First-principles data

When BaAg2GeTe4 (I222) is calculated with HSE06, the hole Fermi surface complexity factor (HSE06) is 1.0, the HSE06 hole effective mass along the lightest direction is 0.28 m_e, the m_h* in the heaviest direction (HSE06) is 0.68 m_e, the smallest HSE06 direct gap between the top two valence bands near the band edge is 1.15 eV, the assured N_v*K* for holes (HSE06) is 1.0 and the assured hole density-of-states effective mass (HSE06) is 0.41 m_e.